clean RuAl(110), surface Ru atom (bonded to 6 Al and 4 Ru, and to N of the adsorbate; 0.1 Å above the adsorbate-free surface's top heavy atom) beside intact adsorbed EtNH2, coverage 1.00 per nm² / PBEsol ΔSCF on r2SCAN+rVV10 geometries (remark: its lab check passed, but had no case like this; its calibration, in a metal, may not carry over) / binding energy of the Ru 3d5/2 photoemission line (zero at the Fermi level, calibrated using one measured line) 278.89 eV
adsorbate-free Ru (0001) facet, surface Ru atom (bonded to 9 Ru, and to 2 C of the adsorbate; 0.1 Å above the adsorbate-free surface's top heavy atom; one of 2 alike) beside intact adsorbed HfCp2Cl2, coverage 0.99 per nm² / PBEsol ΔSCF on r2SCAN+rVV10 geometries (remark: its lab check passed, but had no case like this; partly dissociated, with a bond stretched by over 18%) / binding energy of the Ru 3d5/2 photoemission line (zero at the Fermi level, calibrated using one measured line) 279.75 eV / Ru 3d5/2 relative binding energy (substrate line set to zero) -0.25 eV
β-Si3N4(0001) with 6.0 NH2 and 6.0 NH per nm², Ru atom (in a molecule with no bond to the surface; bonded to 10 C) of intact adsorbed Ru(EtCp)2, coverage 0.67 per nm² / PBEsol ΔSCF on r2SCAN+rVV10 geometries (remark: its lab check passed, but had no case like this; its calibration, in a metal, may not carry over; less sure for a transition metal in a compound) / Ru 3d5/2 binding energy (referenced to the vacuum level of the adsorbate-free surface, calibrated to one measured line) 284.62 eV
adsorbate-free Ge(100) with buckled Ge-Ge dimers in a p(2×2) arrangement, Ru atom (bonded to 7 C, and to 3 Ge of the surface) of intact adsorbed Ru(EtCp)2, coverage 0.78 per nm² / PBEsol ΔSCF on r2SCAN+rVV10 geometries (remark: its lab check passed, but had no case like this; partly dissociated, with a bond stretched by over 18%; its calibration, in a metal, may not carry over; less sure for a transition metal in a compound) / Ru 3d5/2 binding energy (referenced to the vacuum level of the adsorbate-free surface, calibrated to one measured line) 285.02 eV
Pt(111), with a quarter layer of O in fcc hollows (2×2), Ru atom (in C5H5Ru; bonded to 5 C, and to O and 2 Pt of the surface) of the adsorbed product of the step RuCp2 → Ru(C5H5)* + C5H5*, coverage 0.94 per nm² / PBEsol ΔSCF on r2SCAN+rVV10 geometries (remark: its lab check passed, but had no case like this; the program warned about the relaxation's electronic state; its calibration, in a metal, may not carry over; the product may have lower forms; less sure for a transition metal in a compound) / binding energy of the Ru 3d5/2 photoemission line (zero at the Fermi level, calibrated using one measured line) 280.19 eV
TiN(111), with a full layer of NH in the places of the next N, Ru atom (bonded to 4 O) of intact adsorbed RuO4, coverage 1.08 per nm² / RPBE ΔSCF on r2SCAN+rVV10 geometries (remark: its lab check passed, but had no case like this; an idealized termination; its calibration, in a metal, may not carry over; a bond of the surface opens; less sure for a transition metal in a compound) / binding energy of the Ru 3d5/2 photoemission line (zero at the Fermi level, calibrated using one measured line) 282.58 eV